DFT results

We ran DFT-r2SCAN on Re at infinite dilution in C4 Nb1 Zr3 (space group R$\bar{3}$m) and found that its heat of solution of Re is 1.21 eV, its heat of solution of Re at saturation is 1.33 eV and its change of volume by one atom of Re is -3.5 Å³. We ran DFT-r2SCAN on Ga2 O9 Si3 (space group P6$_3$/mcm) and found that its net magnetic moment is 0.00 μB/atom. When a (120) slab of Hf5 Te4 (space group I4/m) is calculated with DFT-r2SCAN, the work function is 3.44 eV. We ran a fit to the RPA's screening (on r2SCAN's bands) on As3 In5 Se3 (space group Pmm2) and found that its inverse range of the screening is 1.14 Å⁻¹. When Al2 Mg3 N4 (space group C2/c) is calculated with DFT-HSE06, the least vertical distance from the electrons' band to the next, near its edge, in HSE06, up to 5 eV is 1.48 eV. When a (0001) slab of B1 Co4 U1 (space group P6/mmm) is calculated with DFT-r2SCAN, the surface energy is 2.29 J/m2. When As1 La4 Te3 (space group Cmmm) is calculated with r2SCAN+rVV10, the net magnetic moment is 0.00 μB/atom. When 9R-BaMnO3 (space group R-3m) is calculated with DFT-HSE06, the net magnetic moment is 0.00 μB/atom. When a (102) slab of Cu6 Sc1 Si2 (space group P4/mmm) is calculated with DFT-r2SCAN, the work function is 4.34 eV. When Hf4 In1 N3 (space group P6$_3$/mmc) is calculated with DFT (LDA), the volume is 13.5 Å³/atom. We ran DFT-r2SCAN on Ni3Pt2Sn4 (space group P3m1) and found that its shear modulus is 56 GPa and its Young's modulus is 149 GPa. We ran r2SCAN+rVV10 on Ag2 Cd1 Se2 Si1 Te2 (space group C2) and found that its calculated least direct gap is 0.83 eV. We ran DFT-r2SCAN on neutral V$_{O}$ in C4A3 (space group I$\bar{4}$3m) (O-rich conditions) and found that its formation energy is 6.17 eV. When the (103) surface of NdTh2N3 (space group Fddd) is calculated with DFT-r2SCAN, the surface energy is 1.07 J/m2. We ran DFT-r2SCAN on B3 Fe1 Ti1 (space group Cmcm) and found that its largest atomic moment is 2.15 μB, its magnetisation is 0.00 T, its size of the spin polarisation at Fermi level is 0.00 % and its lead of parallel spins over the best other order is -50 meV per magnetic atom. In experiments on CuInTe2 (I-42d), the formation enthalpy is -107.1 kJ/mol. When CuAu-type copper indium ditelluride is calculated with r2SCAN+rVV10, the formation energy is -0.33 eV/atom. When the (11-22) surface of SrGe2 (space group P-3m1) is calculated with DFT-r2SCAN, the work function is 3.12 eV. When a neutral Pd vacancy in Gd5Pd2Sb (space group I4/mcm) is calculated with DFT-r2SCAN, the change of the net moment by a vacancy is 1.28 μB. We ran r2SCAN+rVV10 on As7 Ge4 In1 Rb2 (space group Cm) and found that its shear modulus is 18 GPa and its Young's modulus is 42 GPa. We ran DFT-PBEsol on a (10$\bar{1}$1) slab of Au1 Ge1 Sc1 (space group P6$_3$mc) and found that its surface energy is 1.45 J/m2. When the (001) surface of In2SeS5 (space group P1) is calculated with r2SCAN+rVV10, the surface energy is 0.17 J/m2. As measured, MgCr2O4 (phase not stated) has an ordered moment of 2.63 μB (for Cr, 4.2 K). When CaTi2O4-type magnesium chromite is calculated with r2SCAN+U, the largest atomic moment is 2.38 μB, the magnetisation is 0.00 T and the lead of parallel spins over the best other order is -61 meV per magnetic atom. We ran r2SCAN+rVV10 on a (100) slab of Hg3 Se4 Tl2 (space group C2/c) and found that its surface energy is 0.36 J/m2. We ran r2SCAN+rVV10 on Ca4Ta6O19 (space group I23) and found that its density is 6.56 g/cm³, its energy above competing phases is 127 meV/atom and its cohesive energy is 7.09 eV/atom.